{"formula": "In0.25Ga0.75As/Al0.125Ga0.875As0.75Sb0.25 heterojunction, strained to GaAs (001)", "xc": "HSE06 + SOC", "conduction band lineup (second layer measured from the first layer) [eV]": 0.370, "valence band lineup (first layer measured from the second layer) [eV]": -0.220, "calculated band gap of the first layer [eV]": 0.950, "calculated band gap of the second layer [eV]": 1.10}
{"formula": "β-In0.5Ga1.5O3/β-Al0.25In0.25Ga1.5O3 heterojunction, strained to β-Al0.25In0.25Ga1.5O3 (−201)", "xc": "a dielectric-dependent hybrid + SOC", "conduction band lineup (second layer measured from the first layer) [eV]": 0.240, "calculated band gap of the first layer [eV]": 4.55, "calculated band gap of the second layer [eV]": 4.95}
{"formula": "CaSn0.75Ti0.25O3/KNbO3 heterojunction, strained to CaSn0.75Ti0.25O3 (001)", "xc": "a dielectric-dependent hybrid + SOC", "remark": "this method failed a lab check: barrier for electrons", "conduction band lineup (second layer measured from the first layer) [eV]": -2.05}
{"formula": "BaSn0.75Ti0.25O3/KNbO3 heterojunction, strained to KNbO3 (001)", "xc": "a dielectric-dependent hybrid + SOC", "remark": "this method failed a lab check: barrier for electrons", "conduction band lineup (second layer measured from the first layer) [eV]": -1.33}
{"formula": "In0.5Ga0.5P/In0.5Al0.5P heterojunction, strained to GaAs (001)", "xc": "HSE06 + SOC", "conduction band lineup (second layer measured from the first layer) [eV]": -0.0130, "valence band lineup (first layer measured from the second layer) [eV]": 0.272, "calculated band gap of the first layer [eV]": 1.94, "calculated band gap of the second layer [eV]": 2.20}
{"formula": "Ge/Si0.03125Ge0.96875 heterojunction, strained to Si0.3125Ge0.6875 (001)", "xc": "HSE06 + SOC", "conduction band lineup (second layer measured from the first layer) [eV]": 0.00343, "valence band lineup (first layer measured from the second layer) [eV]": 0.0309, "calculated band gap of the first layer [eV]": 0.699, "calculated band gap of the second layer [eV]": 0.734}
{"formula": "In0.8125Ga0.1875P/GaAs on In0.25Al0.75As(001)", "xc": "HSE06 + SOC", "conduction band lineup (second layer measured from the first layer) [eV]": -0.0425, "valence band lineup (first layer measured from the second layer) [eV]": -0.497, "calculated band gap of the first layer [eV]": 1.54, "calculated band gap of the second layer [eV]": 0.997}
{"formula": "BaZr0.75Ti0.25O3/KTa0.75Nb0.25O3 heterojunction, strained to PbSnO3 (001)", "xc": "a dielectric-dependent hybrid + SOC", "remark": "this method failed a lab check: barrier for electrons", "conduction band lineup (second layer measured from the first layer) [eV]": -0.671}
{"formula": "InP/Hg0.25Cd0.1875Mg0.5625S heterojunction, strained to InP (110)", "xc": "HSE06 + SOC", "remark": "this method failed a lab check: barrier for electrons", "conduction band lineup (second layer measured from the first layer) [eV]": -0.123}
{"formula": "Si0.46875Ge0.53125/Si0.15625Ge0.84375 heterojunction, strained to Si (110)", "xc": "HSE06 + SOC", "conduction band lineup (second layer measured from the first layer) [eV]": 0.0240, "valence band lineup (first layer measured from the second layer) [eV]": -0.325, "calculated band gap of the first layer [eV]": 0.663, "calculated band gap of the second layer [eV]": 0.362}
{"formula": "ZnS0.5625Te0.4375/GaAs heterojunction, strained to GaAs (110)", "xc": "HSE06 + SOC", "remark": "this method failed a lab check: barrier for electrons", "conduction band lineup (second layer measured from the first layer) [eV]": -0.376}
{"formula": "In0.4375Al0.5625As0.875Sb0.125/In0.4375Al0.5625As heterojunction, strained to InP (001)", "xc": "HSE06 + SOC", "conduction band lineup (second layer measured from the first layer) [eV]": 0.0120, "valence band lineup (first layer measured from the second layer) [eV]": 0.188, "calculated band gap of the first layer [eV]": 1.33, "calculated band gap of the second layer [eV]": 1.53}
{"formula": "ZnO/Cd0.0625Zn0.9375O on Mg0.3125Zn0.6875O(0001)", "xc": "HSE06 + SOC", "conduction band lineup (second layer measured from the first layer) [eV]": -0.147, "calculated band gap of the first layer [eV]": 2.47, "calculated band gap of the second layer [eV]": 2.29}
{"formula": "AgNbO3/KTa0.25Nb0.75O3 on AgNbO3(001)", "xc": "a dielectric-dependent hybrid + SOC", "remark": "this method failed a lab check: barrier for electrons", "conduction band lineup (second layer measured from the first layer) [eV]": 0.00323}
{"formula": "Zn0.0625Cd0.9375Se/Hg0.375Zn0.1875Cd0.3125Mg0.125Se heterojunction, strained to InP (001)", "xc": "HSE06 + SOC", "conduction band lineup (second layer measured from the first layer) [eV]": -0.234, "valence band lineup (first layer measured from the second layer) [eV]": -0.138, "calculated band gap of the first layer [eV]": 1.36, "calculated band gap of the second layer [eV]": 0.983}
{"formula": "Zn0.125Cd0.875Te/Hg0.3125Mg0.6875Se0.625Te0.375 heterojunction, strained to Zn0.25Cd0.75Te (001)", "xc": "HSE06 + SOC", "conduction band lineup (second layer measured from the first layer) [eV]": -0.307, "valence band lineup (first layer measured from the second layer) [eV]": 0.470, "calculated band gap of the first layer [eV]": 1.30, "calculated band gap of the second layer [eV]": 1.47}
{"formula": "InP/InP0.625Sb0.375 on InAs0.625P0.375(001)", "xc": "HSE06 + SOC", "conduction band lineup (second layer measured from the first layer) [eV]": -0.0116, "valence band lineup (first layer measured from the second layer) [eV]": -0.613, "calculated band gap of the first layer [eV]": 1.15, "calculated band gap of the second layer [eV]": 0.526}
{"formula": "GaAs/In0.0625Al0.1875Ga0.75As0.8125Sb0.1875 heterojunction, strained to GaAs (001)", "xc": "HSE06 + SOC", "conduction band lineup (second layer measured from the first layer) [eV]": 0.118, "valence band lineup (first layer measured from the second layer) [eV]": -0.230, "calculated band gap of the first layer [eV]": 1.30, "calculated band gap of the second layer [eV]": 1.19}
{"formula": "Hg0.125Cd0.875Te/Hg0.3125Mg0.6875Te on Zn0.1875Cd0.8125Te(001)", "xc": "HSE06 + SOC", "conduction band lineup (second layer measured from the first layer) [eV]": 0.278, "valence band lineup (first layer measured from the second layer) [eV]": 0.335, "calculated band gap of the first layer [eV]": 1.00, "calculated band gap of the second layer [eV]": 1.61}
{"formula": "In0.8125Al0.125Ga0.0625As0.0625P0.9375/In0.875Ga0.125As0.5P0.5 heterojunction, strained to InP (001)", "xc": "HSE06 + SOC", "conduction band lineup (second layer measured from the first layer) [eV]": -0.365, "valence band lineup (first layer measured from the second layer) [eV]": -0.263, "calculated band gap of the first layer [eV]": 1.50, "calculated band gap of the second layer [eV]": 0.872}
{"formula": "GaSb/In0.875Al0.125As0.9375Sb0.0625 on GaSb(001)", "xc": "HSE06 + SOC", "conduction band lineup (second layer measured from the first layer) [eV]": -0.734, "valence band lineup (first layer measured from the second layer) [eV]": 0.543, "calculated band gap of the first layer [eV]": 0.589, "calculated band gap of the second layer [eV]": 0.398}
{"formula": "Zn0.9375Cd0.0625Se/Zn0.5Cd0.5S heterojunction, strained to GaAs (110)", "xc": "HSE06 + SOC", "conduction band lineup (second layer measured from the first layer) [eV]": -0.320, "valence band lineup (first layer measured from the second layer) [eV]": 0.628, "calculated band gap of the first layer [eV]": 2.23, "calculated band gap of the second layer [eV]": 2.54}
{"formula": "AlAs0.8125Sb0.1875/In0.8125Al0.1875As heterojunction, strained to InP (001)", "xc": "HSE06 + SOC", "conduction band lineup (second layer measured from the first layer) [eV]": -0.565, "valence band lineup (first layer measured from the second layer) [eV]": -0.176, "calculated band gap of the first layer [eV]": 1.49, "calculated band gap of the second layer [eV]": 0.751}
{"formula": "Si0.9375Sn0.0625/Si0.6875Ge0.3125 heterojunction, strained to Si0.6875Ge0.3125 (110)", "xc": "HSE06 + SOC", "conduction band lineup (second layer measured from the first layer) [eV]": 0.130, "valence band lineup (first layer measured from the second layer) [eV]": -0.0735, "calculated band gap of the first layer [eV]": 0.964, "calculated band gap of the second layer [eV]": 1.02}